Relaxed structures from a DFT study of Ru substituting for Al at the Σ9 (221)[1-10] symmetric tilt grain boundary in CsCl-type NiAl

They can include metastable forms and reference structures, such as a clean host or a free molecule. Learned potentials proposed many of the starting structures, and made any amorphous part.

A periodic cell (Al83Ni84Ru), relaxed in r2SCAN with the first 21 atoms held:
168
Lattice="6.075 6.075 0 -6.075 6.075 0 0 0 27.7289" pbc="T T T"
Al -4.05 4.291 0.31
Al 0 4.291 0.31
Al 4.05 4.291 0.31
Ni 0 2.107 1.282
Ni -4.05 6.519 1.345
Ni 0 6.519 1.345
Ni 4.05 6.519 1.345
Ni -2.025 8.182 1.282
Ni 2.025 8.182 1.282
Ni -2.025 4.365 26.165
Ni 2.025 4.366 26.165
Ni 0 10.44 26.165
Ni -4.05 5.968 26.339
Ni 0 5.968 26.339
Ni 4.05 5.968 26.339
Al -2.025 2.268 27.45
Al 2.025 2.268 27.45
Al 0 8.343 27.45
Al 0 0.327 27.491
Al -2.025 6.402 27.491
Al 2.025 6.402 27.491
Al -2.026 5.57 2.284
Al 2.024 5.572 2.284
Al 0 11.645 2.284
Ni -4.052 4.191 2.745
Ni -0.002 4.192 2.742
Ni 4.047 4.192 2.742
Al -2.025 2.722 2.751
Al 2.024 2.723 2.751
Al -0.002 8.797 2.751
Ni 0.001 1.569 3.663
Ni -2.029 7.644 3.662
Ni 2.023 7.646 3.663
Al -4.051 6.24 4.016
Al -0.001 6.242 4.013
Al 4.049 6.242 4.012
Ni -2.027 4.786 4.538
Ni 2.023 4.791 4.537
Ni -0.002 10.861 4.538
Al 0 3.497 5.042
Al -2.027 9.572 5.042
Al 2.024 9.571 5.049
Ni -2.025 2.139 5.448
Ni -0.004 8.214 5.449
Ni 2.023 2.139 5.452
Al 0 0.774 5.96
Al -2.027 6.848 5.96
Al 2.024 6.854 5.962
Ni -4.051 5.509 6.427
Ni 0 5.513 6.417
Ni 4.048 5.514 6.417
Al -2.027 4.154 6.921
Al 2.023 4.156 6.921
Al -0.002 10.229 6.921
Ni 0 2.796 7.403
Ni -2.03 8.871 7.404
Ni 2.023 8.875 7.419
Al -4.052 7.533 7.857
Al -0.002 7.536 7.853
Al 4.047 7.536 7.853
Ni -0.002 0.101 8.367
Ni -2.027 6.176 8.368
Ni 2.023 6.18 8.376
Al -4.052 4.822 8.822
Al -0.001 4.823 8.793
Al 4.047 4.823 8.793
Ni -2.024 3.509 9.31
Ni 2.023 3.509 9.312
Ni -0.004 9.583 9.31
Al -0.004 2.086 9.786
Al -2.027 8.161 9.787
Al 2.022 8.159 9.81
Ni -4.053 6.811 10.185
Ni -0.005 6.796 10.171
Ni 4.048 6.796 10.171
Al -2.03 5.542 10.885
Al 2.022 5.547 10.915
Al -0.001 11.617 10.884
Ni 0.001 4.074 11.095
Ni 4.046 4.074 11.096
Ni -4.052 4.059 11.153
Al -2.028 2.762 11.631
Al -0.002 8.838 11.631
Al 2.023 2.768 11.65
Ni -0.004 1.671 12.333
Ni -2.025 7.746 12.334
Ni 2.023 7.727 12.345
Ni -4.052 6.132 12.486
Ni -0.005 6.124 12.486
Ni 4.051 6.125 12.486
Al 0.02 3.806 13.591
Al -2.038 5.674 13.633
Al -2.051 9.881 13.592
Al 0.008 11.749 13.633
Al 2.022 5.727 13.711
Al 2.022 9.748 13.686
Al -0.209 7.836 14.146
Al 4.254 7.837 14.146
Al -4.053 7.819 14.163
Ni 2.022 3.902 15.12
Ni -2.033 3.934 15.185
Ni -4.053 5.609 15.21
Ni 0.002 10.01 15.186
Ni 0.021 5.634 15.28
Ni 4.021 5.635 15.282
Ru 2.022 7.595 15.313
Al 0.027 0.517 16.141
Al -2.058 6.591 16.141
Ni -1.91 1.917 16.628
Al 0.031 3.389 16.64
Ni -4.051 7.962 16.592
Ni -0.119 7.992 16.627
Al -2.06 9.465 16.641
Al 2.023 9.539 16.788
Ni 2.023 4.679 17.401
Ni -1.999 4.576 17.545
Ni -0.03 10.651 17.545
Al 0.025 5.974 17.841
Al 4.02 5.975 17.842
Al -4.053 5.965 17.901
Ni 2.023 7.391 18.212
Ni 0.005 1.331 18.395
Ni -2.034 7.405 18.395
Al 2.023 2.685 18.835
Al -2.032 2.609 18.904
Al 0.001 8.684 18.904
Ni -0.004 3.99 19.279
Ni 2.023 10.038 19.295
Ni -2.024 10.066 19.28
Al -2.035 5.333 19.83
Al 2.022 5.35 19.764
Al 0.005 11.409 19.83
Ni -4.052 6.707 20.253
Ni -0.015 6.654 20.267
Ni 4.06 6.654 20.269
Al 2.022 7.999 20.714
Al -0.003 1.958 20.765
Al -2.028 8.033 20.765
Ni 2.022 3.311 21.22
Ni -2.044 3.286 21.264
Ni 0.013 9.361 21.264
Al -4.053 4.639 21.695
Al -0.008 4.626 21.693
Al 4.052 4.626 21.693
Ni -2.031 5.993 22.23
Ni 2.021 5.979 22.183
Ni -0.001 12.068 22.23
Al 0.003 7.329 22.64
Al 4.041 7.329 22.641
Al -4.053 7.351 22.636
Ni 2.022 8.643 23.148
Ni -0.011 2.573 23.159
Ni -2.019 8.649 23.159
Al -2.031 3.985 23.638
Al 2.023 3.983 23.624
Al 0.002 10.06 23.639
Ni 0.001 5.343 24.011
Ni 4.043 5.341 24.011
Ni -4.052 5.36 24.007
Al -0.004 0.519 24.748
Al -2.024 6.594 24.748
Al 2.023 6.589 24.738
Ni -4.053 8.055 24.95
Ni 0.002 8.052 24.953
Ni 4.043 8.053 24.953
Al 0 3.298 25.495
Al -2.027 9.373 25.496
Al 2.024 9.375 25.49

A slab (Al83Ni84Ru), relaxed in r2SCAN with the first 21 atoms held:
168
Lattice="6.075 6.075 0 -6.075 6.075 0 0 0 39.63" pbc="T T F"
Ni -2.024 4.349 16.581
Ni 2.026 4.349 16.581
Ni 0.001 10.424 16.581
Ni -4.049 5.957 16.733
Ni 0.001 5.957 16.733
Ni 4.051 5.957 16.733
Al -2.024 2.251 17.849
Al 2.026 2.251 17.849
Al 0.001 8.326 17.849
Al 0.001 0.313 17.891
Al -2.024 6.388 17.891
Al 2.026 6.388 17.891
Al -4.049 4.27 18.435
Al 0.001 4.27 18.435
Al 4.051 4.27 18.435
Ni 0.001 2.087 19.417
Ni -2.024 8.162 19.417
Ni 2.026 8.162 19.417
Ni -4.049 6.499 19.472
Ni 0.001 6.499 19.472
Ni 4.051 6.499 19.472
Al 0.005 0.611 6.497
Al -2.02 6.686 6.496
Al 2.03 6.686 6.496
Ni -4.044 8.021 7.013
Ni 0.006 8.021 7.013
Ni 4.056 8.021 7.013
Al 0.005 3.304 7.236
Al -2.02 9.379 7.236
Al 2.03 9.379 7.236
Ni -2.02 4.577 7.86
Ni 2.03 4.577 7.86
Ni 0.005 10.652 7.86
Al -4.046 5.936 8.209
Al 0.004 5.936 8.208
Al 4.054 5.936 8.208
Ni 0.004 1.225 8.837
Ni -2.02 7.3 8.837
Ni 2.029 7.3 8.837
Al -2.022 2.575 9.283
Al 2.028 2.575 9.283
Al 0.003 8.65 9.283
Ni 0.004 3.94 9.694
Ni -2.021 10.015 9.694
Ni 2.029 10.015 9.694
Al -2.022 5.277 10.21
Al 2.028 5.277 10.21
Al 0.003 11.352 10.21
Ni -4.046 6.619 10.672
Ni 0.003 6.619 10.672
Ni 4.053 6.619 10.672
Al 0.003 1.907 11.177
Al -2.022 7.982 11.177
Al 2.028 7.982 11.177
Ni -2.022 3.258 11.645
Ni 2.027 3.258 11.645
Ni 0.002 9.333 11.645
Al -4.048 4.591 12.102
Al 0.002 4.591 12.102
Al 4.052 4.591 12.102
Ni -2.024 5.954 12.623
Ni 2.026 5.954 12.623
Ni 0.001 12.029 12.623
Al -4.048 7.306 13.047
Al 0.002 7.307 13.047
Al 4.052 7.306 13.047
Ni 0.001 2.54 13.568
Ni -2.024 8.615 13.568
Ni 2.026 8.615 13.568
Al -2.024 3.953 14.038
Al 2.026 3.953 14.038
Al 0.001 10.028 14.038
Ni -4.05 5.316 14.409
Ni 0 5.317 14.409
Ni 4.05 5.316 14.409
Al 0.001 0.491 15.147
Al -2.025 6.566 15.147
Al 2.026 6.566 15.147
Ni -4.05 8.033 15.359
Ni 0 8.033 15.359
Ni 4.05 8.033 15.359
Al 0.001 3.279 15.898
Al -2.024 9.354 15.898
Al 2.026 9.354 15.898
Al -2.024 5.569 20.412
Al 2.026 5.569 20.412
Al 0.001 11.647 20.412
Al -2.024 2.72 20.875
Al 2.024 2.72 20.875
Ni -4.051 4.188 20.866
Ni 0 4.189 20.868
Ni 4.05 4.188 20.866
Al 0 8.795 20.874
Ni 0 1.576 21.8
Ni -2.027 7.649 21.795
Ni 2.027 7.649 21.795
Al -4.05 6.247 22.136
Al 0.001 6.248 22.136
Al 4.052 6.247 22.135
Ni -2.024 4.8 22.664
Ni 2.025 4.801 22.664
Ni 0 10.87 22.661
Al 0.001 3.511 23.168
Al -2.026 9.585 23.164
Al 2.027 9.585 23.164
Ni -2.023 2.15 23.578
Ni 2.022 2.149 23.579
Ni 0 8.229 23.57
Al 0 0.783 24.093
Al -2.025 6.865 24.09
Al 2.026 6.866 24.09
Ni -4.048 5.526 24.535
Ni 0 5.535 24.541
Ni 4.048 5.527 24.535
Al -2.022 4.176 25.045
Al 2.022 4.176 25.045
Al 0 10.249 25.051
Ni 0 2.816 25.521
Ni -2.033 8.901 25.514
Ni 2.031 8.901 25.514
Al -4.051 7.55 25.984
Al -0.001 7.565 25.974
Al 4.05 7.55 25.983
Ni -0.001 0.117 26.506
Ni -2.019 6.199 26.497
Ni 2.018 6.199 26.498
Al -4.046 4.859 26.924
Al -0.001 4.868 26.917
Al 4.044 4.858 26.924
Ni -2.014 3.541 27.428
Ni 2.013 3.542 27.428
Ni 0 9.62 27.455
Al -0.001 2.102 27.887
Al -2.025 8.217 27.859
Al 2.023 8.216 27.859
Ni -4.017 6.834 28.337
Ni 4.016 6.835 28.336
Ni -0.001 6.875 28.327
Al -0.001 11.651 29.03
Al -2.006 5.543 29.073
Al 2.005 5.543 29.072
Ni -4.043 4.119 29.238
Ni 0 4.091 29.188
Ni 4.044 4.12 29.238
Al -2.025 2.801 29.774
Al 2.024 2.802 29.774
Al 0 8.909 29.82
Ni -2.025 7.725 30.237
Ni 2.024 7.725 30.237
Ni 0 1.672 30.372
Ni -0.001 6.125 30.611
Ni -4.026 6.167 30.649
Ni 4.025 6.169 30.649
Al 0 3.826 31.603
Al -2.01 9.705 31.708
Al 2.008 9.706 31.708
Al -0.001 11.92 31.846
Al -2.004 6.279 32.101
Al 2.004 6.276 32.098
Ru 0 8.039 32.158
Al -4.26 7.873 32.344
Al 4.257 7.873 32.346
Ni -2.016 4.057 32.974
Ni 2.014 4.056 32.976
Ni -4.062 5.523 33.081
Ni 4.06 5.523 33.081
Ni 0 5.587 33.1
Ni -0.002 10.142 33.258

A slab (Al83Ni84Ru), relaxed in r2SCAN with the first 21 atoms held:
168
Lattice="6.075 6.075 0 -6.075 6.075 0 0 0 39.63" pbc="T T F"
Ni -2.024 4.349 16.581
Ni 2.026 4.349 16.581
Ni 0.001 10.424 16.581
Ni -4.049 5.957 16.733
Ni 0.001 5.957 16.733
Ni 4.051 5.957 16.733
Al -2.024 2.251 17.849
Al 2.026 2.251 17.849
Al 0.001 8.326 17.849
Al 0.001 0.313 17.891
Al -2.024 6.388 17.891
Al 2.026 6.388 17.891
Al -4.049 4.27 18.435
Al 0.001 4.27 18.435
Al 4.051 4.27 18.435
Ni 0.001 2.087 19.417
Ni -2.024 8.162 19.417
Ni 2.026 8.162 19.417
Ni -4.049 6.499 19.472
Ni 0.001 6.499 19.472
Ni 4.051 6.499 19.472
Al 2.023 6.734 6.483
Al 0.085 0.582 6.593
Al -2.115 6.655 6.593
Ni 2.023 2.062 7.028
Ni -0.026 7.993 7.026
Ni 4.073 7.992 7.023
Al 0.007 3.315 7.241
Al -2.036 9.39 7.241
Al 2.023 9.419 7.275
Ni 2.024 4.615 7.842
Ni -1.978 4.515 7.861
Ni -0.051 10.591 7.862
Ru -4.052 5.882 8.044
Al -0.004 5.935 8.233
Al 4.05 5.936 8.234
Ni 2.023 7.281 8.824
Ni -0.016 1.293 8.882
Ni -2.011 7.368 8.88
Al -2.032 2.558 9.3
Al 2.023 2.583 9.284
Al 0.003 8.634 9.301
Ni -0.016 3.947 9.719
Ni -2.013 10.022 9.72
Ni 2.023 9.945 9.761
Al -2.065 5.279 10.168
Al 2.023 5.271 10.212
Al 0.036 11.355 10.17
Ni -4.051 6.603 10.578
Ni -0.016 6.594 10.683
Ni 4.062 6.594 10.683
Al 0.003 1.909 11.194
Al -2.031 7.984 11.194
Al 2.023 7.955 11.188
Ni 2.024 3.267 11.643
Ni -2.034 3.258 11.656
Ni 0.006 9.333 11.657
Al -4.051 4.603 12.109
Al -0.007 4.587 12.111
Al 4.054 4.587 12.111
Ni 2.024 5.949 12.623
Ni -2.025 5.95 12.616
Ni -0.003 12.025 12.617
Al -4.051 7.301 13.014
Al 0 7.302 13.055
Al 4.048 7.303 13.055
Ni -0.005 2.541 13.571
Ni -2.02 8.614 13.571
Ni 2.024 8.617 13.57
Al -2.027 3.958 14.044
Al 2.025 3.95 14.035
Al 0.001 10.033 14.044
Ni -4.051 5.334 14.41
Ni 0.002 5.315 14.414
Ni 4.045 5.315 14.414
Al -0.005 0.492 15.144
Al -2.021 6.567 15.143
Al 2.025 6.566 15.148
Ni -4.051 8.025 15.344
Ni 0.002 8.037 15.362
Ni 4.046 8.036 15.362
Al 0.002 3.278 15.901
Al -2.026 9.352 15.901
Al 2.026 9.357 15.898
Al -2.024 5.567 20.411
Al 2.026 5.568 20.41
Al 0.001 11.642 20.411
Al -2.026 2.718 20.875
Al 2.025 2.718 20.876
Ni -4.051 4.186 20.867
Ni -0.001 4.186 20.866
Ni 4.049 4.186 20.866
Al 0.001 8.792 20.875
Ni -0.001 1.571 21.795
Ni -2.026 7.646 21.795
Ni 2.024 7.646 21.796
Al -4.05 6.244 22.136
Al 0 6.244 22.135
Al 4.05 6.244 22.135
Ni -2.025 4.793 22.66
Ni 2.024 4.794 22.66
Ni -0.001 10.868 22.66
Al -0.001 3.506 23.166
Al -2.026 9.581 23.167
Al 2.024 9.581 23.167
Ni -2.026 2.148 23.573
Ni 2.024 2.148 23.572
Ni -0.002 8.223 23.573
Al -0.001 0.785 24.089
Al -2.027 6.86 24.089
Al 2.023 6.861 24.09
Ni -4.052 5.526 24.538
Ni -0.002 5.526 24.537
Ni 4.048 5.526 24.537
Al -2.027 4.173 25.043
Al 2.023 4.173 25.043
Al -0.002 10.248 25.043
Ni -0.002 2.819 25.521
Ni -2.027 8.893 25.521
Ni 2.023 8.894 25.522
Al -4.053 7.554 25.976
Al -0.003 7.554 25.976
Al 4.047 7.554 25.976
Ni -0.002 0.122 26.498
Ni -2.027 6.197 26.498
Ni 2.023 6.197 26.498
Al -4.053 4.852 26.918
Al -0.003 4.851 26.918
Al 4.046 4.851 26.918
Ni -2.028 3.544 27.431
Ni 2.022 3.544 27.431
Ni -0.003 9.619 27.431
Al -0.004 2.118 27.889
Al -2.029 8.193 27.889
Al 2.021 8.193 27.889
Ni -4.054 6.824 28.303
Ni -0.004 6.823 28.303
Ni 4.046 6.823 28.303
Al -2.028 5.574 29.067
Al 2.022 5.574 29.067
Al -0.003 11.649 29.067
Ni -4.052 4.112 29.227
Ni -0.002 4.112 29.226
Ni 4.048 4.112 29.226
Al -2.028 2.793 29.746
Al 2.022 2.793 29.746
Al -0.003 8.868 29.746
Ni -0.003 1.705 30.371
Ni -2.029 7.78 30.371
Ni 2.022 7.78 30.372
Ni -4.052 6.181 30.622
Ni -0.002 6.181 30.622
Ni 4.048 6.181 30.622
Al -0.003 3.768 31.683
Al -2.028 9.843 31.682
Al 2.022 9.843 31.683
Al -2.027 5.973 31.943
Al 2.023 5.973 31.943
Al -0.002 12.048 31.943
Al -4.053 7.877 32.3
Al -0.004 7.877 32.3
Al 4.046 7.877 32.301
Ni -2.029 3.996 33.118
Ni 2.021 3.996 33.118
Ni -4.052 5.57 33.132
Ni -0.002 5.57 33.132
Ni 4.048 5.57 33.132
Ni -0.004 10.071 33.118

A slab (Al83Ni84Ru), relaxed in r2SCAN with the first 21 atoms held:
168
Lattice="6.075 6.075 0 -6.075 6.075 0 0 0 39.63" pbc="T T F"
Ni -2.024 4.349 16.581
Ni 2.026 4.349 16.581
Ni 0.001 10.424 16.581
Ni -4.049 5.957 16.733
Ni 0.001 5.957 16.733
Ni 4.051 5.957 16.733
Al -2.024 2.251 17.849
Al 2.026 2.251 17.849
Al 0.001 8.326 17.849
Al 0.001 0.313 17.891
Al -2.024 6.388 17.891
Al 2.026 6.388 17.891
Al -4.049 4.27 18.435
Al 0.001 4.27 18.435
Al 4.051 4.27 18.435
Ni 0.001 2.087 19.417
Ni -2.024 8.162 19.417
Ni 2.026 8.162 19.417
Ni -4.049 6.499 19.472
Ni 0.001 6.499 19.472
Ni 4.051 6.499 19.472
Al 0.003 0.61 6.496
Al -2.022 6.685 6.496
Al 2.028 6.685 6.496
Ni -4.047 8.02 7.014
Ni 0.003 8.02 7.014
Ni 4.053 8.02 7.014
Al 0.003 3.304 7.236
Al -2.022 9.379 7.236
Al 2.027 9.379 7.236
Ni -2.022 4.577 7.861
Ni 2.028 4.577 7.86
Ni 0.003 10.652 7.86
Al -4.048 5.936 8.208
Al 0.002 5.936 8.208
Al 4.052 5.936 8.208
Ni 0.002 1.225 8.837
Ni -2.023 7.3 8.837
Ni 2.027 7.3 8.837
Al -2.024 2.574 9.284
Al 2.026 2.574 9.283
Al 0.001 8.649 9.283
Ni 0.002 3.94 9.694
Ni -2.023 10.015 9.694
Ni 2.027 10.015 9.694
Al -2.024 5.277 10.211
Al 2.026 5.277 10.211
Al 0.001 11.352 10.21
Ni -4.048 6.618 10.672
Ni 0.001 6.618 10.672
Ni 4.051 6.618 10.672
Al 0.001 1.907 11.177
Al -2.024 7.982 11.177
Al 2.026 7.982 11.177
Ni -2.024 3.257 11.645
Ni 2.026 3.257 11.645
Ni 0.001 9.332 11.645
Al -4.049 4.59 12.102
Al 0.001 4.591 12.102
Al 4.051 4.59 12.102
Ni -2.025 5.954 12.623
Ni 2.025 5.954 12.624
Ni 0 12.028 12.624
Al -4.049 7.306 13.047
Al 0.001 7.306 13.047
Al 4.051 7.306 13.047
Ni 0 2.539 13.568
Ni -2.025 8.614 13.568
Ni 2.025 8.614 13.568
Al -2.024 3.953 14.038
Al 2.025 3.953 14.038
Al 0 10.027 14.038
Ni -4.051 5.315 14.409
Ni -0.001 5.316 14.409
Ni 4.049 5.315 14.409
Al 0 0.491 15.147
Al -2.025 6.566 15.147
Al 2.025 6.566 15.147
Ni -4.051 8.033 15.359
Ni -0.001 8.033 15.359
Ni 4.05 8.033 15.359
Al 0.001 3.279 15.898
Al -2.024 9.353 15.898
Al 2.026 9.353 15.898
Al -2.024 5.571 20.411
Al 2.026 5.571 20.411
Al 0.001 11.65 20.417
Al -2.025 2.721 20.872
Al 2.026 2.721 20.873
Ni -4.051 4.19 20.866
Ni -0.001 4.188 20.87
Ni 4.051 4.19 20.866
Al 0 8.798 20.869
Ni 0 1.582 21.806
Ni -2.02 7.652 21.794
Ni 2.02 7.651 21.794
Al 0.001 6.248 22.139
Al -4.05 6.251 22.137
Al 4.051 6.251 22.136
Ni -2.024 4.798 22.659
Ni 2.025 4.798 22.658
Ni 0 10.879 22.67
Al 0.001 3.516 23.177
Al -2.024 9.589 23.164
Al 2.024 9.589 23.164
Ni -2.025 2.16 23.575
Ni 2.024 2.159 23.575
Ni -0.001 8.232 23.574
Al 0 0.795 24.103
Al -2.027 6.865 24.082
Al 2.026 6.865 24.082
Ni -4.051 5.53 24.537
Ni -0.001 5.54 24.549
Ni 4.051 5.531 24.536
Al -2.021 4.187 25.043
Al 2.019 4.188 25.043
Al -0.001 10.246 25.062
Ni -2.039 8.893 25.507
Ni 2.037 8.894 25.506
Ni -0.001 2.85 25.554
Al -4.059 7.557 25.97
Al -0.001 7.57 25.974
Al 4.057 7.557 25.971
Ni -0.001 0.106 26.528
Ni -2.027 6.217 26.489
Ni 2.025 6.218 26.49
Al -4.046 4.847 26.908
Al 4.043 4.848 26.907
Al -0.001 4.909 26.963
Ni -2.003 3.539 27.419
Ni 2.002 3.539 27.419
Ni -0.002 9.595 27.464
Al -0.001 2.109 27.891
Al -2.011 8.213 27.889
Al 2.008 8.214 27.891
Ni -4.049 6.837 28.291
Ni 4.048 6.837 28.291
Ni -0.001 6.963 28.343
Al -1.994 5.567 29.009
Al 1.994 5.567 29.009
Al 0 11.579 29.043
Ni -3.948 4.1 29.188
Ni 3.95 4.098 29.188
Ni 0.001 4.079 29.254
Al -1.999 2.776 29.747
Al 1.998 2.774 29.747
Ru 0.001 9.11 30.109
Ni -2.069 7.694 30.301
Ni 2.07 7.693 30.304
Ni -0.001 1.632 30.356
Ni -4.048 6.114 30.588
Ni 4.047 6.113 30.588
Ni 0 6.193 30.58
Al 0 3.701 31.692
Al -2.009 9.764 31.651
Al 2.009 9.765 31.651
Al -2.023 5.883 31.894
Al 2.023 5.882 31.894
Al 0 11.894 31.856
Al -4.074 7.786 32.273
Al 0 7.816 32.296
Al 4.073 7.786 32.272
Ni -2.046 3.906 33.072
Ni 2.045 3.906 33.073
Ni -4.05 5.487 33.106
Ni 0 5.529 33.099
Ni 4.051 5.487 33.106
Ni 0 10.005 33.109
